Computed values

HSE run on SnPb4S4Se in I4mm finished: calculated band-gap energy = 0.8 eV